First-principles data

Calculations on the (101) surface of Ca4La2As3O2 (I4/mmm) (4.4 Å film) with r²SCAN yield a calculated band gap Eg of 0.0 eV.
Calculations on a cadmium substitutional on mercury in NiHgF6 (R-3) (1 in 4) with RS-DDH yield a calculated widest gap in the density of states around EF of 3.332 eV and a calculated energy gap between occupied and unoccupied states of 3.332 eV.
Calculations on a neutral hydrogen interstitial defect in SnGe4Si9 (R3m) (42-atom cell) with TM yield a density of states within about 0.4 eV of the Fermi energy of 0.094 states/eV per atom.
With r2SCAN+SOC, we obtain for Y2PtIn (P4/mmm) an average volume per atom of 24 Å³/atom.
Calculations on an arsenic substitutional on sulfur (site 2 of 4) in HgZn2S3 (R3) (1 in 24) with HSE06 yield an energy of substitution of 2.7 eV.
With r²SCAN, we obtain for NbMnFeAl (F-43m) (remark: doubtful: it includes the strain energy of another functional's geometry) a formation enthalpy of -0.1 eV atom⁻¹.
Calculations on In6AlP4As3 (Cm) with HSE06 yield a calculated widest gap in the density of states around EF of 0.965 eV and a calculated energy gap between occupied and unoccupied states of 0.965 eV.
Calculations on PtCu2 (P-3m1) with MEAM (force field) yield an average volume per atom of 13 Å³/atom.
With PBEsol, we obtain for the (110) face of Ba4SbS2 (Cmcm) (8.9 Å film) an electron affinity (EA) of 1.7 eV.
Calculations on the (110) surface of HfTi4C2N3 (I4mm) (8.6 Å film) with PBEsol yield a γ_surf of 1.6 J/m^2.
Calculations on a (101) film of HfTiSi (about 10 Å thick (on the ordered crystal's own axes)) with r²SCAN yield a calculated band gap Eg of 0.0 eV.
With TM, we obtain for BaNiGa2 (Cmcm) a density of states within about 0.2 eV of the Fermi energy of 0.598 states/eV per atom.
With HSE06, we obtain for SrCoZnP (P4/nmm) a density of states within about 0.2 eV of the Fermi energy of 0.371 states/eV per atom, a near-EF spin polarization of 20.81 % and a maximum spin magnetic moment on a single atom of 0.654 μ_B.
With MACE-MPA-0 (machine-learned potential), we obtain for a neutral vacant iridium site (next to 4 Co and 8 Ir) in Ir3Co (Pmmm) (32-atom cell, Ir-rich) an energy of formation of 2.1 eV.
With MS2, we obtain for Na2Li2PbSb2 (R-3m) (remark: doubtful: it includes the strain energy of another functional's geometry) a formation enthalpy of -0.4 eV atom⁻¹.
With EAM (force field), we obtain for Ti3AuAl2 (Cmmm) an incompressibility of 79 GPa.
Calculations on Ba3Hf2O7 (I4/mmm) with RS-DDH yield a calculated widest gap in the density of states around EF of 5.701 eV and a calculated energy gap between occupied and unoccupied states of 5.701 eV.
Calculations on Mn2Ga3 (P4/m) with PBEsol yield an average volume per atom of 13 Å³/atom.
With SevenNet-0 (machine-learned potential), we obtain for Mo6CoRh (Pm-3) an incompressibility of 275 GPa.
Calculations on the (11-20) surface of YScCu2O4 (P-3m1) (8.4 Å film) with PBEsol yield an ionization energy of 3.9 eV.
Calculations on the (100) face of Ba2SrS3 (Immm) (11.0 Å film) with r²SCAN yield an ionization energy of 3.9 eV.
Calculations on Ge2PN3 (P21) with WC (remark: doubtful: it includes the strain energy of another functional's geometry) yield an energy of mixing ΔE_mix (reference states: GeN2 and GeP2, both in space group Pa-3) of 182.9 meV per atom.
Calculations on LiLuS2 (I41/amd) with LDA yield a formation enthalpy of -2.0 eV atom⁻¹.
Calculations on an antimony substitutional on tin (6-fold site) in LaRuSn3 (I4mm) (1 in 15) with HSEsol yield a density of states within about 0.4 eV of the Fermi energy of 0.315 states/eV per atom.
Calculations on a gallium substitutional on tin in Pd2AuSn (P4/mmm) (1 in 8) with PBEsol yield an energy of substitution of -0.2 eV.
Calculations on the (010) face of La2WMoC3 (Cm) (3.4 Å film) with HSE06 yield a calculated band gap Eg of 0.0 eV.
With mBEEF, we obtain for La4Ge2As (I-42d) a density of states within about 0.4 eV of the Fermi energy of 0.730 states/eV per atom.
Calculations on Pb substituting for Ru in RuAl2 (I4/mmm) (1 in 16) with PBEsol yield an energy of substitution of 5.1 eV.
With PBEsol, we obtain for the (11-20) surface of Au2AgZn (R-3m) (7.2 Å film) a workfunction of 4.6 eV.
With r²SCAN, we obtain for B substituting for C in HfZrCN (I-4m2) (1 in 8) a lattice constant a of 4.629 Å, a c lattice constant of 9.242 Å, an average distance from the dopant site to its 6 nearest neighbors of 2.327 Å and a volume change per atom of 0.673 %.
Calculations on PbSn3Te4 (Cmmm) with r²SCAN yield a lattice constant a of 9.077 Å, a length of lattice vector b of 12.83 Å and a c lattice constant of 4.533 Å.
Calculations on a neutral vacant tellurium site (next to 1 Mg and 3 Zn) in MgZnTe2 (Pnma) (32-atom cell, from the pure elements) with HSE06 (remark: doubtful: it includes the strain energy of another functional's geometry) yield an energy of formation of 3.0 eV.